DFT results

HSE06 gives NiRhYB2C in I-4m2 a DOS within ~0.4 eV of EF of 0.158 states/eV per atom.
PBEsol gives a neutral Yb vacancy in Yb4Bi3 in I-43d (28-atom cell) (remark: doubtful: the average over energy may be far from the value at the Fermi level itself, and can even change the other way) a DOS within ~0.4 eV of EF of 7.901 states/eV per atom.
PBEsol predicts that Al6TiSc in P4/mmm has a DOS within ~0.4 eV of EF of 0.441 states/eV per atom.
r2SCAN predicts that a neutral missing chromium atom (v_Cr) (14-fold site) in Cr3WNb4N4 in Amm2 (24-atom cell) has a DOS within ~0.4 eV of EF of 0.440 states/eV per atom.